DFT results

formula & symmetry & case & functional & result \\
\hline
AlGa2AgLa & I-4m2, tetragonal & - & r²SCAN & C33 148.0 GPa; C44 63.27 GPa; VRH Poisson's ratio 0.236; aggregate compressional wave velocity VP 4.806 km/s; transverse elastic wave velocity in the polycrystal 2.824 km/s; Debye temperature from elastic wave velocities 340.8 K \\
RhW3 & Immm, orthorhombic & on the lattice of W3Ag & r²SCAN & average nearest-neighbor distance ⟨dNN⟩ 2.699 angstrom; average distance from the Rh site to its 14 nearest neighbors 2.947 angstrom \\
Zr2HfSc9 & Immm, orthorhombic & - & MACE-MPA-0 (machine-learned potential) & transverse elastic wave velocity in the polycrystal 2.844 km/s; Debye temperature from elastic wave velocities 326.8 K \\
Al2In2NSb3 & P-4m2, tetragonal & - & PET-OMAD-S (machine-learned potential) & C44 31.74 GPa; VRH Poisson's ratio 0.313; Vickers hardness (empirical model) 3.867 GPa; aggregate compressional wave velocity VP 4.229 km/s; transverse elastic wave velocity in the polycrystal 2.206 km/s; Debye temperature from elastic wave velocities 247.6 K \\